1. α-Al2O3, Ta_Al center, charge -3, spin 1/2, about C1 symmetry, nucleus: Al with 3 O at 1.83 to 1.93 Å, 2.54 Å from the atom with the most spin: DFT-HSE06 (remark: this charge is never the stable one; the isotropic part lacks core polarization) principal ²⁷Al hyperfine value (smallest in size) -8.61 MHz, principal ²⁷Al hyperfine value (middle in size) -17.5 MHz, principal ²⁷Al hyperfine value (largest in size) -26.0 MHz